Computed values

Within r²SCAN + Kubo-Greenwood on PBEsol geometries, randomly placed interstitial N atoms in Co [P63/mmc] (6.2 per 100 lattice sites, begun with parallel moments, atoms at rest, averaged over directions) (remark: not checked against measurements; functionals differ widely on it; this functional tends to overestimate metals' moments) is found to have a residual resistivity ρ_↑ of the spin channel parallel to the initial magnetic moments of 160 uOhm cm and a residual electrical resistivity of the down-spin subband alone (initial moments taken as spin up) of 98 uOhm cm.